compound; symmetry; theory; result
Np₂O₂Cl₅; Cmmm; r2SCAN+rVV10; "cohesive energy 4.87 eV/atom; density 4.89 g/cm³; formation energy with spin-orbit coupling -2.497 eV/atom"
Y2RhAu; P4/mmm; r2SCAN meta-GGA; "electrons per atom (filled shells, Y 4d) 2.1; band centre from the Fermi level (filled shells, Y 4d) -2.55 eV; electrons per atom (filled shells, Rh 4d) 8.4; band centre from the Fermi level (filled shells, Rh 4d) -2.44 eV; electrons per atom (filled shells, Au 5d) 9.6; band centre from the Fermi level (filled shells, Au 5d) -5.15 eV"